{"compound": "ZrTa₂TiSi₂", "space_group": "Cm", "method": "DFT-LDA", "electronic density of states near the Fermi level (within about 0.2 eV) [states/eV per atom]": 0.609}
{"compound": "LaGeAl", "space_group": "P6̄m2", "method": "GGA-PBEsol", "electronic density of states near the Fermi level (within about 0.2 eV) [states/eV per atom]": 0.212, "⟨v_F⟩ [10⁵ m/s]": 3.726, "direction-averaged ρλ [10⁻¹⁶ Ω m²]": 59.94, "in-plane ρλ product [10⁻¹⁶ Ω m²]": 58.34, "out-of-plane (c-axis) ρλ product [10⁻¹⁶ Ω m²]": 63.43}
{"compound": "Pd₂In₃", "space_group": "P3̄m1", "system": "+2.4% axial strain in the [0001] direction", "method": "r²SCAN", "electronic density of states near the Fermi level (within about 0.2 eV) [states/eV per atom]": 0.271, "uniaxial stress σ (positive in tension) [GPa]": 3.062}
{"compound": "TaFePtPd", "space_group": "I4̄m2", "system": "biaxially strained by -2% in the (001) plane", "method": "GGA-PBEsol", "electronic density of states near the Fermi level (within about 0.2 eV) [states/eV per atom]": 1.096, "⟨v_F⟩ [10⁵ m/s]": 2.298, "spin polarisation near the Fermi level [%]": -69.61, "maximum atom-resolved spin moment [Bohr magnetons]": 2.077, "energy relative to the unstrained structure [meV per atom]": 11.57, "average in-plane stress (tensile positive) [GPa]": -6.762}
{"compound": "Nb₂Pd", "space_group": "Fmmm", "system": "biaxially strained by +1% in the (100) plane", "method": "GGA-PBEsol", "electronic density of states near the Fermi level (within about 0.2 eV) [states/eV per atom]": 0.729, "⟨v_F⟩ [10⁵ m/s]": 5.057, "energy relative to the unstrained structure [meV per atom]": 1.696, "average in-plane stress (tensile positive) [GPa]": 1.699}
{"compound": "TaRu₃Co₂", "space_group": "P6̄m2", "method": "PBEsol+SOC", "electronic density of states near the Fermi level (within about 0.2 eV) [states/eV per atom]": 1.200, "maximum atom-resolved spin moment [Bohr magnetons]": 1.105, "largest single-atom μ_orb (magnitude) [Bohr magnetons]": 0.066}
{"compound": "FeCoS₂", "space_group": "P4̄m2", "system": "same cell size and shape as MnCoS₂", "method": "r2SCAN+SOC", "electronic density of states near the Fermi level (within about 0.2 eV) [states/eV per atom]": 0.404}
{"compound": "B2 VRu", "space_group": "Pm3̄m", "system": "+3% (110) biaxial strain, out-of-plane dimension fixed", "method": "MS1", "electronic density of states near the Fermi level (within about 0.2 eV) [states/eV per atom]": 1.670, "⟨v_F⟩ [10⁵ m/s]": 2.973, "energy relative to the unstrained structure [meV per atom]": 38.89, "average in-plane stress (tensile positive) [GPa]": 15.53}
{"compound": "Co₂Zn₂Ge", "space_group": "P3̄m1", "method": "GGA-PBEsol", "electronic density of states near the Fermi level (within about 0.2 eV) [states/eV per atom]": 0.616, "polycrystalline shear modulus in the Voigt-Reuss-Hill approximation [GPa]": 61.88, "Young's modulus E in the Hill approximation [GPa]": 163.3, "c11 [GPa]": 255.9, "c12 [GPa]": 132.4, "c13 [GPa]": 76.81}
{"compound": "Nb₃Au₂", "space_group": "I4/mmm", "method": "AM05+SOC", "electronic density of states near the Fermi level (within about 0.2 eV) [states/eV per atom]": 0.700}
{"compound": "Cu₂NiSiS₄", "space_group": "I4̄2m", "method": "GGA-PBEsol", "remark": "not the ground state", "electronic density of states near the Fermi level (within about 0.2 eV) [states/eV per atom]": 0.694, "spin polarisation near the Fermi level [%]": -4.20, "polycrystalline shear modulus in the Voigt-Reuss-Hill approximation [GPa]": 30.17, "Young's modulus E in the Hill approximation [GPa]": 81.87, "c11 [GPa]": 118.1, "c12 [GPa]": 84.59}
{"compound": "Mg3TiRh4", "space_group": "P4/mmm", "method": "HSE", "electronic density of states near the Fermi level (within about 0.2 eV) [states/eV per atom]": 0.293}
{"compound": "ZrIrAgIn", "space_group": "F-43m", "system": "on the lattice of ZrIrCuIn", "method": "HSE", "electronic density of states near the Fermi level (within about 0.2 eV) [states/eV per atom]": 0.578, "⟨v_F⟩ [10⁵ m/s]": 4.699}
{"compound": "MgYAlPb₂", "space_group": "P3m1", "method": "DFT-LDA", "electronic density of states near the Fermi level (within about 0.2 eV) [states/eV per atom]": 0.204, "polycrystalline shear modulus in the Voigt-Reuss-Hill approximation [GPa]": 27.71, "Young's modulus E in the Hill approximation [GPa]": 71.45, "c11 [GPa]": 94.64, "c12 [GPa]": 40.00, "c13 [GPa]": 37.19}
{"compound": "Ti₃Zn₂Ga", "space_group": "P3̄m1", "system": "same cell size and shape as Sc₃Zn₂Ga", "method": "BEEF-vdW", "electronic density of states near the Fermi level (within about 0.2 eV) [states/eV per atom]": 1.092}
{"compound": "Sc3Ni2Zn", "space_group": "P4/mmm", "system": "+1.2% biaxial strain in the (100) plane", "method": "r2SCAN-L", "electronic density of states near the Fermi level (within about 0.2 eV) [states/eV per atom]": 0.686, "energy relative to the unstrained structure [meV per atom]": 1.962, "average in-plane stress (tensile positive) [GPa]": 1.836}
{"compound": "MgPt₆Sn", "space_group": "P4/mmm", "method": "DFT-LDA", "electronic density of states near the Fermi level (within about 0.2 eV) [states/eV per atom]": 0.665}
{"compound": "TaRu₃", "space_group": "I4/mmm", "system": "same cell size and shape as WRu₃", "method": "rev-vdW-DF2", "electronic density of states near the Fermi level (within about 0.2 eV) [states/eV per atom]": 0.989, "⟨v_F⟩ [10⁵ m/s]": 4.679}
{"compound": "MoN", "space_group": "P6₃/mmc", "system": "at 3 GPa", "method": "vdW-DF-C09", "electronic density of states near the Fermi level (within about 0.2 eV) [states/eV per atom]": 0.385}
{"compound": "TiTa₃Si₂", "space_group": "Fmm2", "system": "biaxially strained by +0.5% in the (001) plane", "method": "GGA-PBEsol", "electronic density of states near the Fermi level (within about 0.2 eV) [states/eV per atom]": 0.614, "energy relative to the unstrained structure [meV per atom]": 1.040, "average in-plane stress (tensile positive) [GPa]": 2.045}
{"compound": "In4AlN2As3", "space_group": "R3m", "method": "r²SCAN", "electronic density of states near the Fermi level (within about 0.2 eV) [states/eV per atom]": 0.093}
{"compound": "TiIrAgAl₆", "space_group": "P4mm", "method": "HISS", "electronic density of states near the Fermi level (within about 0.2 eV) [states/eV per atom]": 0.298}
{"compound": "Pd₆Ge₂Si", "space_group": "P6̄2m", "method": "WC", "electronic density of states near the Fermi level (within about 0.2 eV) [states/eV per atom]": 0.227}
{"compound": "GeSi₆C", "space_group": "R3m", "system": "at 5 GPa", "method": "DFT-LDA", "electronic density of states near the Fermi level (within about 0.2 eV) [states/eV per atom]": 0.073}
{"compound": "MoTe2", "space_group": "Pnnm", "method": "rev-vdW-DF2", "electronic density of states near the Fermi level (within about 0.2 eV) [states/eV per atom]": 0.371}
{"compound": "HfRhCo₄", "space_group": "F4̄3m", "system": "same cell size and shape as NbRhCo₄", "method": "GGA-PBEsol", "electronic density of states near the Fermi level (within about 0.2 eV) [states/eV per atom]": 1.292, "spin polarisation near the Fermi level [%]": -63.89, "maximum atom-resolved spin moment [Bohr magnetons]": 1.472}
{"compound": "BaPtAl₃", "space_group": "I4mm", "system": "same cell size and shape as BaPtSi₃", "method": "r2SCAN+SOC", "electronic density of states near the Fermi level (within about 0.2 eV) [states/eV per atom]": 0.542}
{"compound": "Mg₄ZnCu₃", "space_group": "P4/mmm", "method": "MS0", "electronic density of states near the Fermi level (within about 0.2 eV) [states/eV per atom]": 0.261}
{"compound": "MnNi₅P", "space_group": "P4/mmm", "method": "HSE12", "electronic density of states near the Fermi level (within about 0.2 eV) [states/eV per atom]": 0.242, "spin polarisation near the Fermi level [%]": -10.82, "maximum atom-resolved spin moment [Bohr magnetons]": 4.195}
{"compound": "BaScSe₂", "space_group": "R3̄m", "method": "SCAN", "electronic density of states near the Fermi level (within about 0.2 eV) [states/eV per atom]": 0.499, "⟨v_F⟩ [10⁵ m/s]": 4.749}
{"compound": "Ta₂SiC", "space_group": "R3̄m", "system": "same cell size and shape as Ta₂GaC", "method": "vdW-DF", "electronic density of states near the Fermi level (within about 0.2 eV) [states/eV per atom]": 0.666, "⟨v_F⟩ [10⁵ m/s]": 5.013}
{"compound": "CaGa₃Al", "space_group": "I4mm", "method": "GGA-PBEsol", "electronic density of states near the Fermi level (within about 0.2 eV) [states/eV per atom]": 0.190}